DFT results

According to PET-OMAD-S (machine-learned potential), Sr₄In₂Au₆Sn₇Ge (I-42m) has a heat of formation of -0.53 eV/atom.